Calculated properties

crystal; space group; case; functional; remark; result
HfTaSi2C4; P3m1, #156; -; vdW-DF3-opt2; -; electronic density of states near the Fermi level (within about 0.4 eV) 0.257 states/eV per atom
(100) Cs4RhO4 surface; I4/m, #87; thickness t = 4.3 Å; DFT (PBEsol); not the ground state; ionization energy 1.8 eV
Cu2GeTe3; Imm2; (010) surface, 18.8 Å film; r2SCAN meta-GGA; -; vacuum work function 4.7 eV
Zr5Te4; I4/m, #87; -; r2SCAN meta-GGA; -; ΔH_f -1.0 eV per atom
(110) Ti3Al7 surface; C2/m, #12; thickness t = 15.0 Å; r2SCAN meta-GGA; -; electronic density of states near the Fermi level (within about 0.2 eV) 0.461 states/eV per atom
Mg3Zn4S5Se2; R3m, #160; -; HSEsol; -; "calculated widest DOS gap near the Fermi level E_F 2.861 eV; calculated HOMO-LUMO gap 2.861 eV"
GaAl3P2As2; Amm2, #38; -; PET-OMat-S (machine-learned potential); -; "Hill shear modulus 42.96 GPa; Young's modulus E in the Hill approximation 107.5 GPa; isotropic Poisson ratio (VRH) 0.252; empirical-model Hv 6.487 GPa; polycrystalline longitudinal elastic wave velocity v_l 6.177 km/s; transverse elastic wave velocity in the polycrystal 3.559 km/s"
NaRhSe2; R-3m, #166; neutral Rh-on-Se antisite defect, 28-atom simulation cell; vdW-DF2; -; "net spin magnetisation per cell 0.999 μ_B; maximum local spin moment 0.613 μ_B"